Calculated properties

Calculations on the reaction O-SiCl3* + H2 → O-SiHCl2* + HCl (co-reactant's ligand exchange; following O-H* + SiCl4 → O-SiCl3* + HCl; the grafted Si is bonded to one O of the surface) on α-cristobalite SiO2(101) with 4.9 single silanols per nm² (1.63 nm² cell) with r2SCAN+rVV10 (remark: charges from the smooth valence density) yield a Bader charge on the reacting Si atom in the transition state of 2.97 e and a Bader charge on the reacting Cl atom in the transition state of -0.64 e.